Calculated properties

the gas-phase dissociation InBr → In + Br by B2GP-PLYP-D3(BJ)//ωB97X-D3(BJ) (remark: not checked against measurements) -> D_0 3.91 eV
transition state 3 in the aqueous-phase Si–O scission of the SiO$_{2}$ model cluster Si(OH)$_{3}$-OSiH$_{3}$ by HF, 4 further explicit waters, etchant at 1 mol/L, associative path; at this point: Si-O breaks by ωB97M-V/SMD//B3LYP-D4 -> Wiberg bond index of the Si–O bond to the leaving group 0.23, intrinsic atomic orbital partial charge on the central silicon atom 1.94 e, net atomic charge of the leaving O from IAO population analysis -0.86 e
gaseous C6H11 (SMILES [CH]1CCCCC1) by ωB97M-V//ωB97X-D3(BJ) (remark: not checked against measurements; the ion is at best metastable) -> electron affinity (adiabatic) -0.03 eV
NiSi2 (Fm-3m), randomly placed Si atoms on Ni sites, 2.9 per 100 lattice sites, or 9% of the Ni sites by r2SCAN on PBEsol geometries -> rough proportion of the projected density of states (PDOS) at the Fermi energy due to nickel 62 %, rough proportion of the projected density of states (PDOS) at the Fermi energy due to silicon 38 %
Ge–Ge bond scission by H$_{2}$F$_{3}$⁻ in water for the germanium model cluster GeH$_{2}$(GeH$_{3}$)–GeH$_{3}$, adduct-free direct alternative to the lowest reaction path identified, at 1 M etchant with 3 more explicit waters by PBE0-D3(BJ)/SMD//B3LYP-D4 (remark: this method missed its lab check; ωB97M-V's barriers for Ge and SiGe are far above those from measured etch rates) -> free energy of activation ΔG$_{act}$ (25 °C, max. rise from reactants or any prior minimum) 155.6 kJ/mol
a shorted capacitor of polar (Pca21) Hf0.5Zr0.5O2 (111) between Ru(0001) electrodes, 6 cation planes thick, ordered alloy, hcp Ru strained to fit the film, abrupt single-domain model, polarization counted from cubic fluorite, with 1/2 O removed for each outermost cation at its top interface, polarized toward the top interface, at the interface that the polarization points toward by r2SCAN+rVV10 (remark: not checked against measurements) -> areal density of O(film)–Ru(electrode) contacts 4.4 per nm², shortest O(film)–Ru(electrode) distance 2.16 angstrom, mean interfacial bond length between film O and electrode Ru 2.25 angstrom, areal density of Zr(film)–Ru(electrode) contacts 19.9 per nm², shortest Zr(film)–Ru(electrode) distance 2.62 angstrom, mean interfacial bond length between film Zr and electrode Ru 3.21 angstrom
perovskite-phase BaZrO$_{3}$, (111)-oriented film under 0% biaxial strain, space group C2/c, pseudocubic axes with a ≤ b ≤ c, single domain, 0 K, constant strain by LDA (remark: not checked against measurements; its symmetry isn't settled) -> minimum eigenvalue of the total (electronic + ionic) dielectric tensor 46.1, intermediate principal static dielectric constant 50.2, maximum principal static relative permittivity 50.8
methyl-functionalized amorphous SiO$_{2}$ (model of SiOCH) with 2.8 Si-CH$_{3}$/nm² and 1.4 OH/nm², tricarbonyl(trimethylenemethane)ruthenium adsorbed on a full inhibitor layer of benzoic acid (bound by PhCOOH + OH* → C7H5O2* + H2O; 0.7 per nm²), supercell area of 1.45 nm² by ωB97M-V//r2SCAN+rVV10 (remark: not checked against measurements; one patch of a glass that a learned potential made; the slab may have a lower form) -> E$_{ads}$ of the molecule (negative = bound) -0.65 eV
diamond cubic elemental silicon (No. 227), pair made of Zn on a lattice site and Ga on a lattice site, charge 0, spin 1/2, about Cs symmetry, nucleus: Si with 3 Si at 2.34 to 2.37 Å and 1 Ga at 2.38 Å, 4.53 Å from the atom with the most spin, mean of 2 alike by HSE (remark: probably depends on the cell's size) -> net spin within the atom's Voronoi cell 0.018 electrons, local s-channel spin population (PAW-sphere projection) 0.001 electrons, local p-channel spin population (PAW-sphere projection) 0.009 electrons
one Mo adatom on Mo(110) with substitutional Pt at x = 0.25 in the first atomic layer by transition-state theory on r2SCAN+rVV10 (remark: not checked against measurements; the added element's arrangement is assumed; the prefactor is assumed, and may be tenfold off) -> k$_{ex}$ per path, adatom ↔ surface atom (T = 25 °C) 1.1e-07 s⁻¹, k$_{ex}$ per path, adatom ↔ surface atom (T = 100 °C) 0.00087 s⁻¹, k$_{ex}$ per path, adatom ↔ surface atom (T = 250 °C) 23 s⁻¹, k$_{ex}$ per path, adatom ↔ surface atom (T = 400 °C) 6700 s⁻¹
Al substituting for Ni at the Σ5 (210)[001] symmetric tilt grain boundary in CsCl-type NiAl, one antisite atom per 0.73 nm² by r²SCAN (remark: not checked against measurements; the host has moments that may be an artifact) -> embrittling potency per antisite atom in the Rice-Wang model, in the sign convention negative = embrittler and positive = cohesion enhancer, for the most stable site on either fracture surface -1.06 eV, antisite-induced change in the work of separation per area, most stable site on either fracture surface -0.23 J m⁻², free-surface segregation energy of an antisite atom in NiAl, segregated to its energetically preferred site on either fracture surface (negative if bound) -2.16 eV
Al$_{2}$O$_{3}$(0001) (α phase, bare surface), reaction Al* + 3 Hhfac(g) → Al vacancy holding 3 H + Al(hfac)3(g) at a top Al atom (originally bonded to 3 O), cell area 1.37 nm² by rev-vdW-DF2//r2SCAN+rVV10 (remark: r2SCAN+rVV10 missed its lab check on which materials etch) -> overall ΔE per removed atom -3.13 eV